Formula & Case & Functional & Remark & Result \\
\hline
pristine C54 TiSi$_2$(001) & Si atom (in SiH3; bonded to 3 H, and to Si and Ti of the surface) of reacted Si2H6 (split into 2 × SiH3 (on Si and Ti)), surface concentration Γ = 0.64 nm⁻² & PBEsol ΔSCF on r2SCAN+rVV10 geometries & not checked against measurements; the thin slab distorts; the surface is metastable, as it has a lower form; other products may be lower & E$_B$(Si 2p3/2) + Φ(adsorbate-free surface) − E$_B$(Si 2p3/2, Si bonded to 3 H and Si in Si$_2$H$_6$ gas) -2.71 eV \\
H/4H-SiC(0001) (1 ML, atop Si) & Si atom (in C3H9Si; bonded to 3 C, and to Si of the surface) of the adsorbed product of the step Si-H* + SiMe3(NMe2) → Si-SiMe3* + HNMe2, surface concentration Γ = 1.02 nm⁻² & HSE06 ΔSCF on r2SCAN+rVV10 geometries & not checked against measurements; the product may have lower forms & Si 2p3/2 binding energy shift with respect to Si bound to one N and 3 C in gaseous (dimethylamino)trimethylsilane -0.98 eV \\